| Compound | Space group | Functional | Result |
|---|---|---|---|
| Ba4YU3O12 | C2/m | HSE | computed smallest valence-to-conduction band separation at the same k-point 2.12 eV |
| Co3Sn(PO4)4 | Pm | r2SCAN+U | shortest P–O bond length 1.49 angstrom; shortest Co–O bond length 1.85 angstrom; shortest Sn–O bond length 2.00 angstrom |
| C10H10AgBF4N4S | P2_12_12 | r2SCAN+rVV10 | average net Bader charge per F atom -0.87 e |
| AgAu5Zn | P4/mmm | r²SCAN | computed band gap 0.0 eV |
| NaTlCeS3 | P2_1/m | r2SCAN+rVV10 | electric field gradient (EFG) Vzz at sodium nuclei 0.24 ×10²¹ V/m²; asymmetry parameter of the electric field gradient at Na 0.00; size of the Na NMR quadrupolar coupling CQ 0.611 MHz; highest ν_NQR(Na) 0.305 MHz; electric field gradient (EFG) Vzz at thallium nuclei -7.00 ×10²¹ V/m²; asymmetry parameter of the electric field gradient at Tl 0.47 |
| Ti2Ta4C3Sb3 | C2/c | r²SCAN | plasma energy 3.84 eV; r.m.s. Fermi speed 5.89 ×10⁵ m/s; resistivity–mean free path product (ρλ) 20.6 ×10⁻¹⁶ Ω m²; minimum plasma frequency 3.70 eV; ωp,max 4.10 eV; resistivity scaling figure of merit ρλ for the best axis 18.6 ×10⁻¹⁶ Ω m² |
| layered perovskite Rb2NiF4 | - | r2SCAN+U | rate of change of the band gap with pressure 27.3 meV/GPa; computed slope of Eg versus the natural logarithm of volume -1.31 eV; computed hydrostatic deformation potential of the lowest direct gap (dE/d ln V) -1.39 eV; log-log slope of magnetic moment versus volume 0.01; bulk modulus under hydrostatic loading 48.1 GPa |
| Sc2MgIr4Al | P4/mmm | r²SCAN | ε2^inter(3 eV) 11; ε2^inter(5 eV) 16 |